First-principles data

Calculations on sodium hexafluorophosphate (NaPF6) in Fm-3m with r²SCAN yield a formation energy of -2.95 eV per atom. Calculations on C1 Nb1 V2 in Cmcm with r²SCAN yield a formation energy of -0.41 eV per atom.